First-principles data

[r2SCAN] La2RuPt3As4 (lanthanum ruthenium platinum arsenide) in P-4m2, neutral As vacancy (V_As) (site 3 of 3), 30-atom cell, from the pure elements: ΔEf = 3.29 eV
[HSE06] BaNiO3 in P63mc: computed largest gap near EF = 3.220 eV, computed HOMO-LUMO gap = 3.220 eV
[PBEsol] Mg2HfTi3O10 (magnesium hafnium titanium oxide) in Cm, Ti-site vanadium (site 3 of 3), 11.1% V: total magnetic moment per cell = 1 Bohr magnetons, largest local spin magnetic moment μ_spin = 0.713 Bohr magnetons
[r2SCAN+rVV10] ZnTiO3 (zinc titanium oxide) in Cmc21, (010) surface plane, 20.5 Å film: surface energy per unit area = 0.83 J/m²
[LDA] Al2In2AsSb3 in Pm, neutral In vacancy (V_In) (next to 4 Sb), 32-atom cell, from the pure elements (remark: doubtful: it includes the strain energy of another functional's geometry): ΔEf = 2.33 eV
[optB88-vdW] Ca-Mg-Ag compound Ca3Mg2Ag in C2/m, neutral H interstitial defect (H_i), 36-atom cell: D(E) averaged from about 0.4 eV below to about 0.4 eV above EF = 0.702 states/eV per atom
[HISS] Cu3Au-type Pt3Mn, Pt-site Zn (Zn_Pt), 1 in 24 (remark: doubtful): total magnetic moment per cell = 41.12 Bohr magnetons
[r2SCAN] (001)-oriented PtSbTe surface in P213, 6.5 Å film: E_vac − EF = 4.66 eV
[r2SCAN] Ca-Mg-La compound CaMg6La in P-6m2, neutral Ca vacancy (V_Ca), 48-atom cell: D(E) averaged from about 0.4 eV below to about 0.4 eV above EF = 0.670 states/eV per atom
[PBEsol] Mg-Pd-Bi compound Mg4Pd5Bi4 in R3m, Mg-site In (In_Mg) (13-fold site), 6.25% In: D(E) averaged from about 0.4 eV below to about 0.4 eV above EF = 0.347 states/eV per atom
[HSE06] Pb3SSeTe in C2/m, (100) surface, 19.5 Å film: computed minimum direct band gap = 0.905 eV
[PBEsol+DMFT] BaNi2Sn2O7 (barium nickel tin oxide) in I4/mmm (remark: not the ground state): largest paramagnetic-state d-shell local moment at long times = 1.886 Bohr magnetons, maximum short-time (τ = 0) d-shell moment = 1.916 Bohr magnetons
[SCAN+rVV10] NiAs-type PtSn in P63/mmc: D(E) averaged from about 0.4 eV below to about 0.4 eV above EF = 0.326 states/eV per atom
[HSE06] Ca-Ag compound Ca2Ag in Pnma, (110) surface plane, 7.1 Å film (remark: doubtful: it includes the strain energy of another functional's geometry): surface energy per unit area = 0.63 J/m²
[r2SCAN] Ti-Pd compound Ti2Pd3 in C2/m, Ti-site Ag (Ag_Ti), 1 in 12: D(E) averaged from about 0.4 eV below to about 0.4 eV above EF = 0.697 states/eV per atom
[HSE06+D3(BJ)] Hg4SeS3 in Pm (remark: doubtful: it includes the strain energy of another functional's geometry): enthalpy of formation = -0.25 eV/atom